Calculated properties

transition-state theory on rev-vdW-DF2//r2SCAN+rVV10 run on stepped H-covered Si(001)-(2×1) with SB steps of the rebonded type, reaction H* + H* → H2(g) (recombinative desorption) at two neighbouring rebonded atoms at a step's foot (Si-H and Si-H), A = 4.73 nm² per surface cell (remark: r2SCAN+rVV10 missed its lab check on barriers) finished: log10(k/s⁻¹) at 400 °C = -1.3, log10(k/s⁻¹) at 600 °C = 2.3, log10(k/s⁻¹) at 800 °C = 4.5, log10(k/s⁻¹) at 1000 °C = 6.1